First-principles data

Compound, System, Theory, "(σxx + σyy)/2 with z along the plane normal, tensile positive [GPa]"
t-phase ZrO2 (P42/nmc) with 6.25% Sr (cation-site basis) and 3.12% compensating O vacancies (O-site basis), "epitaxial constraint: polar phase (111), biaxial strain +2%, orientation of lowest energy for this phase, 1 SQS, Zr30Sr2O62", r²SCAN+rVV10, 3.8
"monoclinic ZrO2, space group P21/c, doped with lanthanum (6.25% of cation sites) and containing 1.56% compensating oxygen vacancies", "epitaxial constraint: polar phase (001), biaxial strain -3%, orientation of lowest energy for this phase, 1 SQS, Zr30La2O63", r²SCAN+rVV10, -12.8